{"compound": "acid hydrolysis of the In–As bond in the InAs cluster model In(OH)2(H2O)-AsH2 by aqueous H3O⁺", "system": "explicit solvation by 4 extra waters, 1 molar etchant, hydrolytic mechanism", "method": "B3LYP-D4/C-PCM", "remark": "this method missed its lab check; the metal has fewer neighbors than in many solids, so may react far more easily than its film; the metal may hold too few waters; ωB97M-V's barriers on metals are below measured ones", "Gibbs energy rise at 25 °C (between the two points that set ωB97M-V's barrier) [kJ/mol]": 92.9}